Calculated properties

formula	space group	functional	result
orthorhombic PtCaO3	Pnma	DFT-r2SCAN	cohesive energy with spin-orbit coupling 4.91 eV/atom
trigonal RuSnAcO6	P-31c	DFT-r2SCAN	field gradient Vzz (Ac) -18.4 ×10²¹ V/m²; field gradient's asymmetry (Ac) 0.01; field gradient Vzz (Sn) 4.05 ×10²¹ V/m²; field gradient's asymmetry (Sn) 0.06; field gradient Vzz (Ru) 0.85 ×10²¹ V/m²; field gradient's asymmetry (Ru) 0.30